| Compound | Symmetry | Case | Theory | Remark | Result |
|---|---|---|---|---|---|
| Si(100)(2×1) with two Br atoms per dimer (one on each Si) | - | etch step (*Si)2SiBr2 + HF(g) → (*Si)SiBr2F + *SiH (HF breaking the Si-Si back bond; once the site has reacted with 1 Br2), computational cell spanning 1.18 nm² in the surface plane | HSE06-D3(BJ)//r2SCAN+rVV10 | r2SCAN+rVV10 missed its lab check on barriers; includes the strain of a crowded layer; one ligand starts as a bridge to another atom | activation barrier (from the adsorbed state) 1.91 eV; transition-state energy (relative to the separated reactants) 1.72 eV; reverse barrier 2.25 eV |
| zinc-blende GaAs | F-43m | Na on Ga's site, net spin 1 μB at charge -1 and 0 μB at charge -2 | DD-r2SCAN | from an extrapolated curve; such barriers missed their lab check, and real ones can be far lower | classical capture barrier from the configuration-coordinate curves (hole capture at charge -2) 0.17 eV; Marcus capture barrier (hole capture at charge -2) 0.10 eV |
| single B atom adsorbed on monolayer hexagonal BN | - | - | r2SCAN+rVV10 | - | distance to the nearest B atom (at the easiest hop's saddle) 1.93 Å; height above the clean surface's outermost atom (at the easiest hop's saddle) 2.03 Å; Bader charge (at the easiest hop's saddle) 0.00 e; magnitude of its Hirshfeld spin moment (at the easiest hop's saddle) 0.59 μB |
| S-adsorbed Ir(100) (θ = 6.8 S/nm², initially adsorbate-free surface) | - | reaction 1/2 S2(g) → S(surface), simulation cell with a 1.18 nm² cross-section parallel to the surface | r2SCAN+rVV10 | this method missed its lab check | mean reaction energy (from zero up to this coverage) -3.59 eV; mean reaction energy (from 3.4 per nm² up to this coverage) -3.32 eV |
| baddeleyite (ZrO₂) | - | C-Ca pair (C_O–Ca_Zr), defect charge -2, O site with CN = 3, C1 point symmetry | r²SCAN | - | bond length C-O (at the defect) 1.539 Å; net spin moment 0 μB |
| reaction SiH₂I₂* → SiHI₂* + H* on Si-terminated MnP-type RhSi(011) (axes b < a < c) precovered with 8.8 Cl per nm² | - | 1.58 nm² of surface per periodic cell | optB88-vdW//rev-vdW-DF2 | the same calculation in rev-vdW-DF2 missed its lab check on clean surfaces' barriers; no saddle, and the path may rise further | energy of the proposed path's top above the adsorbed reactant 0.51 eV; energy of the proposed path's top above the separately adsorbed products 1.35 eV |
| wurtzite AlN | P6₃mc | Sc-H pair (Sc_Al–Hᵢ), lowest formation energy configuration for each q | r²SCAN | not checked against measurements | relaxation volume (charge -1, Fermi level at the valence band top) 10.6 Å³; relaxation volume (charge -1, Fermi level at the conduction band bottom) 3.9 Å³; slope of the formation energy with tensile biaxial strain in the (001) plane (charge -1, Fermi level at the valence band top) -304 meV/%; slope of the formation energy with tensile strain under uniaxial stress along [100] (charge -1, Fermi level at the valence band top, minimum over orientations) -118 meV/%; slope of the formation energy with tensile strain under uniaxial stress along [100] (charge -1, Fermi level at the valence band top, maximum over orientations) -90 meV/% |
| rearranged form of bare β-Si₃N₄(0001), after replacing 2 N by 3 O at 5.3 places per nm² | - | simulation cell with a 1.50 nm² cross-section parallel to the surface | r2SCAN+rVV10 | a rebuilt layer, which a real surface needn't reach; the slab may be too thin | number of broken back bonds in the cell 2 |
| transition state no. 3 for the H₃PO₄-aided aqueous hydrolysis of the Si-O bond in the SiO₂ cluster model SiF₃-OSi(OSiH₃)₃ | - | 3 further explicit waters, etchant at 1 mol/L, associative path; at this point: 2 H transfers | ωB97M-V/SMD//B3LYP-D4 | - | Si-O Wiberg bond order (bond to the leaving group) 0.45; intrinsic atomic orbital charge on the central Si 2.02 e; intrinsic atomic orbital charge on the leaving O -0.91 e |
| near-interface Si vacancy, SiO₂ on relaxed (001) Si₀.₇₅Ge₀.₂₅ | - | 1.2 Å into the Si0.75Ge0.25 from interface 1, at a site bonded to 1 Ge + 1 O + 2 Si | HSE | one site in one model; shallow levels aren't counted; includes a wider rearrangement of the stack; the carrier is trapped on other atoms nearby; its rebonding leaves an atom further out short of a bond | stable charge with the Fermi level at the VBM of Si0.75Ge0.25 1 e; stable charge with the Fermi level at the CBM of Si0.75Ge0.25 -2 e |
| α-quartz SiO2 | P3221 | P on Si's site next to a vacancy of Si, net spin 1 μB at charge -2 and 0 μB at charge -3, in a metastable form at charge -2 | HISS | one charge is never the lowest (negative U); an unsure charge correction; such barriers missed their lab check, and real ones can be far lower | classical capture barrier from the configuration-coordinate curves (electron capture at charge -2) 0.71 eV; Marcus capture barrier (electron capture at charge -2) 0.63 eV |
| Nb | Im-3m | B migration by the interstitial mechanism, under 1 bar each of B2H6 and H2, as if the solution stayed dilute and no compound formed | RPBE + harmonic transition-state theory on rescaled r2SCAN geometries and vibrations | the same calculation in r2SCAN missed its lab check on diffusivities; beyond the dilute limit, so only a formal value | log10 of the permeability in atoms/(m s) (100 °C) 16.7; log10 of the permeability in atoms/(m s) (400 °C) 21.6; log10 of the permeability in atoms/(m s) (800 °C) 24.0 |
| the gas-phase protolysis MoH2Cp2 + CH3CH2OH → MoH(CH3CH2O)Cp2 + H2 | - | - | PBE0-D3(BJ)//ωB97X-D3(BJ) | the same calculation in ωB97M-V missed its lab check on activation energies | activation enthalpy at 298 K (from separated reactants, singlet path) 219.0 kJ/mol |
| non-crystalline In–Ga–Zn oxide with [In]:[Ga]:[Zn] = 3:2:1 | - | In atom (bonded to 6 O; 2.63 Å from the defect) at interstitial H (charge +1; as a hydroxyl; nearest metals Ga at 2.4 Å, In at 2.6 Å, Ga at 2.7 Å, Ga at 3.1 Å and Ga at 3.2 Å) | r²SCAN | such values missed their lab check, which had only other elements; a learned potential made the glass; includes a lasting rearrangement of the glass | quadrupole coupling C_Q of ¹¹⁵In 121 MHz; field-gradient asymmetry η 0.69 |
| GaN(10-10), otherwise clean, with a single Al in the closest top site of the same kind not bonded to the site | - | reaction NH3(g) + CH3* → NH2* + CH4(g) (exchange with a surface group; the molecule's H atom bonds to the surface group's C atom, and the rest of the molecule stays on the surface) at a surface Ga atom, H bonded to a neighbouring N, A = 1.32 nm² per cell | RPBE//r2SCAN+rVV10 | not checked against measurements; includes a rearrangement after desorption | desorption energy of the gaseous product -0.59 eV |
| F/TaSi₂(10-12) (adatom, Si-terminated surface, preadsorbed Cl at 3.9 nm⁻²) | - | 1.53 nm² of surface per periodic cell | rev-vdW-DF2 | this method missed its lab check on clean surfaces | adsorption energy (negative if bound) -5.34 eV; change in adsorption energy from the clean surface (positive if weaker) -0.24 eV |